## CsK4NaIn2NHS5 (P1)
r2SCAN+rVV10 results
formation energy: -1.0 eV/atom